crystal	symmetry	system	method	result
CeTcSi2	P2_1/m, No. 11	-	PBE	net magnetic moment 0.1 μB per atom
RbFeTi3O8	Cm, No. 8	-	r²SCAN	density 3.75 g/cm³; cohesive energy 6.12 eV/atom
Fe3O2F5	C2, No. 5	transition: Néel	r2SCAN linear response, mean field	mean-field Néel temperature by linear response 1017 K
Mn2Hf2Ta3O13	C2/m	-	PBE	density 7.41 g/cm³; cohesive energy 6.94 eV/atom